Simulation summary

Calculations on RuNi2AgO6 (R3, #146) with r²SCAN+U yield a saturation magnetization of 0.11 T.